First-principles data

Ta2PdS6 in C2/m / vdW-DF3-opt2 / magnetization M 0.00 μ_B/atom